Computed values

At the HSEsol+SOC level, a (010)-oriented surface of ordered Ga0.8Al0.2P0.6Sb0.4 [#8] (4.0 Å film) shows a theoretical Eg (direct) of 2.269 eV.
According to r2SCAN, V4Mo3 [R-3m] has a near-Fermi-level density of states (DOS, window half-width ≈ 0.4 eV) of 0.941 states/eV per atom.
According to r2SCAN, a (11-20)-oriented surface of ordered Ba0.5Sr0.5Cl2 [#166] (10.0 Å film) has an EA of 1.05 eV.
According to MN12-L, Ba4IrS6 [R-3c] has a 589 nm reflectivity of 19.86 %, an index of refraction at 589 nm of 2.600, an extinction coefficient at 589 nm of 0.130, an index of refraction at 193 nm of 1.775 and an extinction coefficient at 193 nm of 1.441.